First-principles data

monoclinic AmKAsS4 (space group P2_1/m)
functional: HSE06 hybrid DFT
calculated VBM–CBM gap: 0.93 eV

MgHgTe2 (space group P-4m2)
functional: r²SCAN + SOC
r2SCAN Eg w/ SOC: 0.81 eV

X2-Y2SiO5
functional: r2SCAN meta-GGA
effective mass mn* for electrons 24° away from the c axis: 0.58 m₀
b-axis electron effective mass: 0.67 m₀
mn* at 24° to the bc-plane normal: 0.68 m₀

monoclinic Cu5Mg (space group C2/m)
functional: r2SCAN meta-GGA
minimum Cu–Cu interatomic distance: 2.51 Å
closest Mg–Cu contact distance: 2.60 Å

monoclinic ZnAu3Zr (space group C2/m)
functional: r2SCAN meta-GGA
closest Au–Zn contact distance: 2.71 Å
closest Zr–Au contact distance: 2.85 Å

RbLiReCl6 (space group P-31c)
functional: r²SCAN+rVV10
closest Re–Cl contact distance: 2.36 Å
closest Li–Cl contact distance: 2.53 Å
closest Rb–Cl contact distance: 3.23 Å

tetragonal Au2YLa (space group P4/mmm)
functional: r2SCAN meta-GGA
imaginary part of the interband dielectric function at 0.5 eV: 64
imaginary part of the interband dielectric function at 0.75 eV: 52
imaginary part of the interband dielectric function at 1 eV: 32
imaginary part of the interband dielectric function at 1.25 eV: 18
imaginary part of the interband dielectric function at 1.5 eV: 12
imaginary part of the interband dielectric function at 2 eV: 13

tetragonal Sn4MoMg (space group I4/mcm)
functional: r2SCAN meta-GGA
density of states at the Fermi level with spin-orbit coupling: 0.73 per eV per atom

scheelite-type BaWO4 (space group I41/a)
functional: r²SCAN shifted to the HSE06 gap
E_onset (direct absorption, α = 1/μm): 6.43 eV
calculated offset of the absorption onset above the band gap: 0.09 eV
E_onset (direct absorption, α = 10/μm): 6.56 eV
direct optical absorption coefficient α at λ = 589 nm: 0.00 per μm
ideal solar cell efficiency for a 0.5 μm thick absorber with direct absorption only: 0.0 %

monoclinic Fe2CaCl6 (space group C2/m)
functional: r²SCAN+U+rVV10
mean net atomic charge of Ca from Bader analysis: 1.58 e
mean net atomic charge of Fe from Bader analysis: 1.36 e
mean net atomic charge of Cl from Bader analysis: -0.72 e

tetragonal InIr2La2 (space group P4/mbm)
functional: r2SCAN meta-GGA
density of states at the Fermi level with spin-orbit coupling: 0.45 per eV per atom

monoclinic Co3Ni2Te3O16 (space group Cm)
functional: HSE06 hybrid DFT
calculated minimum direct band gap: 1.42 eV